Computed values

Formula; Symmetry; System; Method; Remark; Volume [Å³ per atom]
copper(I) dicyanamide; Cmcm; -; MACE-MPA-0+D3(BJ) (machine-learned potential); doubtful: it relaxed to a cell whose proportions differ from the given one's by over 8%; 12.8
BrClI2Rb2; P-1; 2/2 superlattice; r2SCAN; -; 43.6
SSeZn2; P63mc; -; r2SCAN; -; 21.1
Al3BP3Sb; Amm2; -; PBEsol; -; 19.9